First-principles data

| crystal | symmetry | method | result |
|---|---|---|---|
| orthorhombic La2Fe2S5 | Cmc2_1 | r2SCAN | spontaneous polarisation 27.7 μC/cm²; switching barrier upper bound 29.0 meV/atom; polar well depth upper bound 29.0 meV/atom; ideal switching field upper bound 12.4 MV/cm; non-polar reference's energy above the crystal 29.0 meV/atom |
| orthorhombic Sr3GeS4 | Pmn2_1 | r2SCAN+rVV10 | spontaneous polarisation 17.1 μC/cm²; switching barrier upper bound 26.2 meV/atom; polar well depth upper bound 26.2 meV/atom; ideal switching field upper bound 15.7 MV/cm; non-polar reference's energy above the crystal 26.2 meV/atom |
| orthorhombic RbGeBr3 | Pna2_1 | r2SCAN+rVV10 | spontaneous polarisation 12.5 μC/cm²; switching barrier upper bound 15.2 meV/atom; polar well depth upper bound 11.6 meV/atom; ideal switching field upper bound 9.6 MV/cm; non-polar reference's energy above the crystal 15.2 meV/atom |
| orthorhombic NbO(PO4) | Pna2_1 | r2SCAN | spontaneous polarisation 0.8 μC/cm²; switching barrier upper bound 0.2 meV/atom; polar well depth upper bound 0.2 meV/atom; non-polar reference's energy above the crystal 0.2 meV/atom |
| monoclinic LaHfF7 | P2_1 | r2SCAN | spontaneous polarisation 0.7 μC/cm²; switching barrier upper bound 1.9 meV/atom; polar well depth upper bound 1.9 meV/atom; non-polar reference's energy above the crystal 1.9 meV/atom |
| orthorhombic HfHCl3 | Ima2 | r2SCAN+rVV10 | spontaneous polarisation 19.0 μC/cm²; switching barrier upper bound 158 meV/atom; polar well depth upper bound 51.4 meV/atom; ideal switching field upper bound 158 MV/cm; non-polar reference's energy above the crystal 51.4 meV/atom |
| Sr6Ta2O11 | P1 | r2SCAN | spontaneous polarisation 9.0 μC/cm²; switching barrier upper bound 37.2 meV/atom; polar well depth upper bound -2.5 meV/atom; ideal switching field upper bound 165 MV/cm; non-polar reference's energy above the crystal -2.5 meV/atom |
| monoclinic BaAs2 | Pc | r2SCAN+rVV10 | spontaneous polarisation 2.5 μC/cm²; switching barrier upper bound 4.0 meV/atom; polar well depth upper bound 4.0 meV/atom; ideal switching field upper bound 13.9 MV/cm; non-polar reference's energy above the crystal 4.0 meV/atom |
| rhombohedral MgPtO3 | R3c | r2SCAN | spontaneous polarisation 56.7 μC/cm²; switching barrier upper bound 129 meV/atom; polar well depth upper bound 129 meV/atom; ideal switching field upper bound 54.8 MV/cm; non-polar reference's energy above the crystal 129 meV/atom |
| orthorhombic CsZnPO4 | Pna2_1 | r2SCAN | spontaneous polarisation 1.1 μC/cm²; switching barrier upper bound 12.8 meV/atom; polar well depth upper bound 12.8 meV/atom; ideal switching field upper bound 194 MV/cm; non-polar reference's energy above the crystal 12.8 meV/atom |
| triclinic ZnMo2O4 | P-1 | r2SCAN+U | spontaneous polarisation 0.0 μC/cm² |
| hexagonal WMo3Se2S6 | P-6m2 | r2SCAN+rVV10 | spontaneous polarisation 0.0 μC/cm² |
| trigonal MgCdSeS | P3m1 | r2SCAN+rVV10 | spontaneous polarisation 52.5 μC/cm²; switching barrier upper bound 75.2 meV/atom; polar well depth upper bound 75.2 meV/atom; ideal switching field upper bound 23.9 MV/cm; non-polar reference's energy above the crystal 75.2 meV/atom |
| PbGa2O4 | Ama2 | r2SCAN | spontaneous polarisation 101 μC/cm²; switching barrier upper bound 159 meV/atom; polar well depth upper bound 151 meV/atom; ideal switching field upper bound 56.7 MV/cm; non-polar reference's energy above the crystal 151 meV/atom |
| monoclinic LaP3O9 | Cc | r2SCAN | spontaneous polarisation 1.7 μC/cm²; switching barrier upper bound 5.6 meV/atom; polar well depth upper bound 4.5 meV/atom; ideal switching field upper bound 80.9 MV/cm; non-polar reference's energy above the crystal 4.5 meV/atom |
| orthorhombic Mg2GaTaN4 | Pmn2_1 | r2SCAN | spontaneous polarisation 115 μC/cm²; switching barrier upper bound 53.4 meV/atom; polar well depth upper bound 53.4 meV/atom; ideal switching field upper bound 18.2 MV/cm; non-polar reference's energy above the crystal 53.4 meV/atom |
| triclinic MgCo5(P2O7)4 | P-1 | r2SCAN+U | spontaneous polarisation 0.0 μC/cm² |
| orthorhombic MgZn2S3 | Cmc2_1 | r2SCAN | spontaneous polarisation 60.4 μC/cm²; switching barrier upper bound 135 meV/atom; polar well depth upper bound 135 meV/atom; ideal switching field upper bound 30.7 MV/cm; non-polar reference's energy above the crystal 135 meV/atom |
| trigonal Mg2TeSe | P3m1 | r2SCAN+rVV10 | spontaneous polarisation 46.8 μC/cm²; switching barrier upper bound 90.8 meV/atom; polar well depth upper bound 90.8 meV/atom; ideal switching field upper bound 28.3 MV/cm; non-polar reference's energy above the crystal 90.8 meV/atom |
| orthorhombic SrNb6O16 | Amm2 | r2SCAN | spontaneous polarisation 19.4 μC/cm²; switching barrier upper bound 39.1 meV/atom; polar well depth upper bound 22.5 meV/atom; ideal switching field upper bound 60.0 MV/cm; non-polar reference's energy above the crystal 27.9 meV/atom |
| monoclinic HfV2O6 | Cm | r2SCAN+U | spontaneous polarisation 20.3 μC/cm²; switching barrier upper bound 1.7 meV/atom |
| Ca2AlRhO5 | Cmc21 | r2SCAN | spontaneous polarisation 61.2 μC/cm²; switching barrier upper bound 86.0 meV/atom; polar well depth upper bound 86.0 meV/atom; ideal switching field upper bound 39.0 MV/cm; non-polar reference's energy above the crystal 86.0 meV/atom |
| Mg2(AsO4)F | Cc | r2SCAN | spontaneous polarisation 11.1 μC/cm²; switching barrier upper bound 9.3 meV/atom; polar well depth upper bound 9.3 meV/atom; ideal switching field upper bound 18.0 MV/cm; non-polar reference's energy above the crystal 9.3 meV/atom |
| rhombohedral MnZrO3 | R3c | r2SCAN+U | spontaneous polarisation 68.6 μC/cm²; switching barrier upper bound 43.6 meV/atom; polar well depth upper bound 43.6 meV/atom; ideal switching field upper bound 13.0 MV/cm; non-polar reference's energy above the crystal 43.6 meV/atom |